First-principles data

We ran harmonic transition-state theory on r2SCAN+rVV10//rev-vdW-DF2 on the Langmuir–Hinshelwood step MoOCl4* + Si* → MoOCl3* + SiCl* on the (110) surface of Mo precovered with 10.7 Si per nm² (A = 1.12 nm²) (remark: the same calculation in rev-vdW-DF2 missed its lab check on clean surfaces' barriers; the surface itself rearranges; an adsorbed state may be short-lived; it may split as it lands; a ligand has nearly left the adsorbed molecule; only an estimate, as no saddle converged; may be too fast, as any rise to the separated fragments isn't counted) and found that its lg(k_f/s⁻¹) at 200 °C, site-normalised, unit coverages is 4.8, its lg(k_f/s⁻¹) at 300 °C, site-normalised, unit coverages is 6.1 and its lg(k_f/s⁻¹) at 400 °C, site-normalised, unit coverages is 7.0.

When decomposition of adsorbed CHCO to adsorbed CH and adsorbed CO on the Ru(0001) surface is calculated with harmonic transition-state theory on rev-vdW-DF2 (remark: this method missed its lab check on barriers), the log10(k_f/s⁻¹) at 200 °C is 10.0, the log10(k_f/s⁻¹) at 300 °C is 10.6, the log10(k_f/s⁻¹) at 400 °C is 11.1 and the log10 k_b (s⁻¹ per site, unit coverages) at 300 °C is 1.9.